Calculated properties

## LiAg$_2$F$_4$(131) surface (space group Fddd, No. 70)
r²SCAN results
work function Φ: 6.4 eV

## Zr$_2$Ga(312) surface (space group I4/mcm, No. 140)
r²SCAN results
work function Φ: 3.8 eV

## Sc$_3$RuSi$_3$(101) surface (space group Pnma, No. 62)
r²SCAN results
work function Φ: 3.6 eV

## Ag6CdF12 (space group R-3), (01-12) surface
r²SCAN results
work function Φ: 6.7 eV

## Sr3TlN (space group P63/mmc), (21-30) surface
r2SCAN+rVV10 results
work function Φ: 2.8 eV

## ZrMnSi(013) surface (space group Pnma, No. 62)
r²SCAN results
work function Φ: 4.0 eV

## Pr$_3$Ge$_2$Si$_2$(001) surface (space group Immm, No. 71)
r²SCAN results
work function Φ: 2.5 eV

## ScTi2N3 (space group P-3m1), (10-12) surface
r²SCAN results
work function Φ: 2.5 eV

## Mn3FeAl4 (space group P4/mmm), (104) surface
r²SCAN results
work function Φ: 4.6 eV

## HfCoSi3 (space group Cmmm), (111) surface, no spin
r²SCAN results
work function Φ: 4.3 eV

## Ti3ZnN (space group Cmcm), (010) surface
r²SCAN results
work function Φ: 4.0 eV

## MgGa (space group I41/a), (110) surface
r²SCAN results
work function Φ: 3.8 eV

## CaIr$_2$Ge$_2$(105) surface (space group I4/mmm, No. 139)
r²SCAN results
work function Φ: 3.7 eV

## half-Heusler YNiSb(100) surface, non-spin-polarized
r²SCAN results
work function Φ: 3.4 eV

## V$_2$MnSi$_6$(130) surface (space group C222, No. 21)
r²SCAN results
work function Φ: 4.3 eV

## Li$_3$SrPd(101) surface (space group P2$_1$/m, No. 11)
r²SCAN results
work function Φ: 2.9 eV

## Mo$_3$Si$_4$(110) surface (space group I4/mmm, No. 139)
r²SCAN results
work function Φ: 4.5 eV

## Fe8Al (space group I4/mmm), (001) surface
r²SCAN results
work function Φ: 3.8 eV

## FeCo$_5$Ga$_2$(114) surface (space group I4/mmm, No. 139)
r²SCAN results
work function Φ: 4.8 eV

## Ni$_3$Sn$_4$(510) surface (space group C2/m, No. 12), non-spin-polarized
PBEsol results
work function Φ: 4.5 eV

## Zr$_5$HgPb$_3$(11$\bar{2}$2) surface (space group P6$_3$/mcm, No. 193)
r²SCAN results
work function Φ: 4.0 eV

## BaNiZn$_2$(041) surface (space group Cmcm, No. 63), non-spin-polarized
r²SCAN results
work function Φ: 3.0 eV

## Ba$_3$PdIn$_2$(11$\bar{2}$) surface (space group C2/c, No. 15)
r²SCAN results
work function Φ: 2.7 eV

## A15 Mo$_3$Ge(310) surface
r²SCAN results
work function Φ: 4.3 eV